{"compound": "orthorhombic ordered WS1.5Se0.5", "space_group": "Pmc21", "method": "PBE+rVV10L", "remark": "doubtful: it includes the strain energy of another functional's geometry", "energy relative to the Pmm2 ordering [meV/atom]": -1.971}
{"compound": "tetragonal BST50", "space_group": "P4/mmm", "method": "PET-OMAD-S (machine-learned potential)", "remark": "doubtful: the cells may differ in a second way, such as a distortion that only some of them made, so their differences needn't come from the stated change", "energy relative to the Pmm2 ordering [meV/atom]": 4.379}